vacancy of Mo beside O on Te's site in free-standing monolayer 2H-MoTe2 by rev-vdW-DF2 (remark: not checked against measurements) -> formation energy when neutral (from O2 gas, bcc Mo and solid Te) 1.36 eV